Formula	Symmetry	Case	Method	Remark	Result
a-ZrO2-coated a-SiO2	-	mean line of the regular Si atoms inside the amorphous SiO2 in a stack	r2SCAN ΔSCF on HSE06 geometries	one small model of the interface	ECL(Si 2p) − E_VBM(a-ZrO2) on a binding-energy scale calibrated to one measured line 100.83 eV
Ru monomer at an A step (square microfacet) on Ag(111)	-	-	r2SCAN+rVV10	this method missed its lab check on barriers; the adatom is metastable, as it's lower once it enters or rearranges the surface	activation energy for adatom hopping on the upper terrace 0.038 eV; edge-diffusion activation barrier at the lower step edge (hop mechanism) 0.411 eV; interlayer hopping barrier Ea, upper step edge → lower terrace 0.658 eV; ES barrier for descent by hopping, E_saddle(step) − E_saddle(terrace) 0.668 eV; push-out barrier for step descent, from the upper edge 0.134 eV; excess energy of the exchange-descent transition state over the terrace-diffusion transition state 0.144 eV
on Ru(0001), the step Ru(cyclo-CCH2CH2CHCHCH2CH2CH)(a) → Ru(a) + cyclo-CCH2CH2CHCHCH2CH2CH(a)	-	-	optB88-vdW//rev-vdW-DF2	the same calculation in rev-vdW-DF2 missed its lab check; only an estimate, as no saddle converged	activation barrier relative to the adsorbed reactant 1.02 eV
amorphous multicomponent oxide with In, Ga and Zn cations in a mole ratio of 4:1:1	-	O atom (bonded to 3 In and 1 Ga at 1.91 to 2.47 Å), defect-free, quenched sample 2	LAK on r2SCAN geometries	such values missed their lab check; a learned potential made the glass; the sign means little, as η is near 1	oxygen-17 quadrupolar coupling C_Q -2.43 MHz
amorphous-phase InGaZnO4	-	Zn atom (bonded to 4 O; to 5 O without the defect; 2.35 Å from the defect) at an O vacancy (charge +2; the missing O was bonded to 1 In and 2 Zn; nearest metals In at 2.2 Å, Zn at 2.4 Å, Zn at 2.5 Å, Ga at 2.7 Å and Ga at 2.8 Å)	DFT (r2SCAN)	not checked against measurements; a learned potential made the glass; without the cell's charged background, about 0.2 eV higher per unit of positive charge; with the core hole its sign may differ	Zn 1s BE shift (initial state only) vs. mean Zn BE of the defect-free film 0.48 eV; initial-state Zn 1s core-level shift (CLS) from the same atom's binding energy in the pristine structure 0.51 eV
gaseous PH2Cl	-	name: chlorophosphine	CCSD(T)//ωB97X-D3(BJ)	-	vertical IE 10.29 eV
InGaZnO4 (R3m) with Ce on 25% of the In sites (3.1×10²¹ cm⁻³)	-	crystal with Ga and Zn in separate layers, periodic array of neutral dopants, at the undoped r2SCAN lattice, no spin-orbit coupling	LAK on r2SCAN geometries	not checked against measurements; dopant states pin the Fermi level, so the carrier count is an estimate	mean energy of the third-lowest majority-spin Ce f level in the conduction band (above the valence band edge) 4.81 eV; bottom of the third-lowest majority-spin Ce f level in the conduction band (above the valence band edge) 4.37 eV; top of the third-lowest majority-spin Ce f level in the conduction band (above the valence band edge) 5.07 eV; filling of the third-lowest majority-spin Ce f level in the conduction band 0.0 %; share on Ce of the third-lowest majority-spin Ce f level in the conduction band 94 %
AlH2(EtCp) adsorbed on Al/Ni-terminated NiAl(110)	-	-	detailed balance with unit sticking on RPBE//rev-vdW-DF2	the same calculation in rev-vdW-DF2 missed its lab check on binding energies; some starts fell apart, so it may be short-lived	log₁₀ of the desorption rate coefficient in s⁻¹ at 200 °C 4.9; log₁₀ of the desorption rate coefficient in s⁻¹ at 300 °C 7.1; log₁₀ of the desorption rate coefficient in s⁻¹ at 400 °C 8.6
quartz (SiO2)	P3_221, trigonal	V_Si, net spin 1 μB at charge -1 and 0 μB at charge -2, in a metastable form at charge -1	DD-r2SCAN	one charge is never the lowest (negative U)	mass-weighted lattice relaxation ΔQ between the -1 and -2 charge states 2.34 amu^½ Å; largest atomic displacement between the -1 and -2 charge states 0.26 angstrom
gas-phase ion-pair formation e⁻ + SnCl4(py) → SnCl3(py)⁺ + Cl⁻ + e⁻	-	py: pyridine	ωB97M-V//ωB97X-D3(BJ)	not checked against measurements	0 K thermochemical threshold energy 6.20 eV
amorphous In-Ga-Zn oxide (In:Ga:Zn = 3:1:2)	-	In atom (bonded to 5 O at 2.06 to 2.31 Å), defect-free, quenched sample 5	LAK on r2SCAN geometries	such values missed their lab check, which had only other elements; a learned potential made the glass; the sign means little, as η is near 1	C_Q (e²qQ/h) of ¹¹⁵In 120 MHz
gaseous SiH3SiH⁺	-	doublet, cation of: silylsilylene	ωB97X-D3(BJ)	-	Hirshfeld charge of the central Si atom 0.64 e; charge from Hirshfeld population analysis on the lone H bound to the central Si 0.00 e; Hirshfeld charge of the silyl group 0.35 e; Hirshfeld spin population on the central Si atom 0.76; unpaired spin population on the terminal H of the central Si from Hirshfeld analysis 0.05; Hirshfeld spin population on the SiH₃ ligand 0.18
SiMe3Cl adsorbed on bare NiSi(010), in the setting Pnma, whose b is the shortest axis	-	coverage 0.89 per nm², intact	r2SCAN+rVV10	the thin slab distorts; the surface is metastable, as it has a lower form; at best metastable, as a reacted form is lower in r2SCAN+rVV10	d_min(Cl_ads-Ni_surf) 2.44 angstrom; largest change in Si–Cl bond distance upon adsorption 0.050 angstrom
(001) face of germanium (2×1 structure, rest of the surface covered with H)	-	band of the Ge-Si stretch of SiH3 bonded to Ge (2 modes per cell) at the reacting site after the step Si2H6(g) → SiH3* + SiH3* (at the two atoms of one dimer (bare Ge and bare Ge)), 2.6 nm² cell	r2SCAN+rVV10	the product may have lower forms	position of the band's lowest-lying mode in the harmonic approximation 345 cm^-1; harmonic wave number of the uppermost mode in the band 350 cm^-1
o-HfO2	Pca2_1, orthorhombic	H_i–N_O complex, charge 0, at a 3-fold site of O, C1 symmetry, local vibrational mode: the highest of 3, mainly a stretch of N-H	RPBE at r2SCAN's lattice	-	vibrational frequency in the harmonic approximation 3373 cm^-1
Pt(111)/a-Al2O3/Pt(111)	-	model's 11 Pt atoms bonded to nine Pt in the electrode in a stack	PBEsol on r2SCAN geometries	atoms' shifts narrowly missed their lab check; one small model of the interface	mean initial-state Pt 4f BE shift vs. the mean BE inside the electrode -0.39 eV; Pt 4f ΔBE (initial state, min) vs. the electrode-interior average -0.57 eV; maximum Pt 4f initial-state CLS with respect to the average line position in the electrode interior -0.29 eV